Experimentally, CdP2 (phase not stated) has a band gap of 2.02 eV. HSE06@PBE gives cadmium diphosphide [I4122, #98] a calculated bandgap energy of 1.3 eV.

r2SCAN predicts that a 2D sheet of HfSn2Te3S2Se has an electronic DOS in a window of about ±0.2 eV centered on the Fermi energy of 0.204 states/eV per atom.

RPBE predicts that TiWAl2Ni2 [Imm2, #44] has a calculated bandgap energy of 0.0 eV.

PET-MAD-S 1.6 (machine-learned potential) gives GeSiCSn [P3m1, #156] (+2.4% biaxial strain in (0001), no Poisson relaxation) a strain energy of 14.93 meV per atom and a mean biaxial stress (tension positive) of 5.123 GPa.